At the r²SCAN+rVV10//rev-vdW-DF2 level, C–O bond scission in CO* to give C* + O* on the Mo(321) surface precovered with 9.0 CO/nm² (1.11 nm² cell) (remark: the same calculation in rev-vdW-DF2 missed its lab check on clean surfaces' barriers; the layer has a lower arrangement that the search missed; the surface itself rearranges; counts from the reactant's rearranged layer; the search may have missed a lower arrangement of the layer; no saddle was found on the path) shows a shift in the gas-referenced energy maximum of the proposed path relative to the clean surface of 0.57 eV.